At the r2SCAN level, substitutional Si on the P site (site 3 of 4) in In2PAs (P3m1) (1 in 12) shows a substitution energy E_sub of 1.85 eV. At the PBEsol+U level, substitutional Se on the Si site (11-fold site) in Al2Fe3Si3 (P-1) (1 in 12) shows a net μ_spin per cell of 14 Bohr magnetons and a maximum atom-resolved spin moment of 1.863 Bohr magnetons. At the PBEsol level, a neutral Te vacancy (next to 4 Ag and 2 Bi) in BiAg3Te4 (C2/m) (24-atom cell, from the pure elements) shows an energy of formation of 1.12 eV. According to LDA+U, substitutional Sn on the vanadium site in palmierite-type V2Sr3O8 (12.5% Sn) (remark: doubtful: the cell's symmetry or starting geometry may have kept it from a lower structure) has a maximum atom-resolved spin moment of 0.328 Bohr magnetons. According to v2-sregTM, the (101) SnZr2 surface (I4/mcm) (10.9 Å film) has a work function φ of 3.68 eV. According to r2SCAN, the (001) surface of HfFeGe (P4/nmm) (12.4 Å film) has an electronic density of states near the Fermi level (within about 0.2 eV) of 0.388 states/eV per atom. At the PBEsol level, CoVMn2Mo2 (C2/m) shows a vL (polycrystal) of 6.944 km s⁻¹, a shear sound speed (polycrystalline) of 3.639 km s⁻¹ and a θD from elastic constants of 525.2 K. According to r2SCAN, Al3Zn2NiY3 (P-62m) has an a of 6.980 Å and a unit cell dimension c of 4.158 Å. At the PBEsol level, the (111) surface of RhNi3 (Pm-3m) (8.2 Å film) shows a net magnetization of 0.72 μ_B/atom. According to PBEsol, the (100) ZnZr2N surface (Cmcm) (6.5 Å film) (remark: doubtful: the cells may differ in a second way, such as a distortion that only some of them made, so their differences needn't come from the stated change) has an electronic density of states near the Fermi level (within about 0.2 eV) of 0.734 states/eV per atom. According to LDA, neutral Co on the Cu site in CoCuAs (P4/nmm) (24-atom cell, from the pure elements) (remark: doubtful: it includes the strain energy of another functional's geometry) has an energy of formation of -0.14 eV. At the r2SCAN+D3(BJ)-ATM level, Pt4S3Se5 (Cm) shows an enthalpy of formation of -0.47 eV atom⁻¹.